DFT results

Crystal	Case	Method	Selenium–oxo bond distance [Å]	Minimum Se–OH bond distance [Å]	Maximum Se–O bond length to a hydroxide ligand [Å]
aqueous-phase [SeO(OH)2]	trigonal-pyramidal geometry, singlet state	B3LYP-D4/C-PCM with no outer waters	1.632	1.802	1.809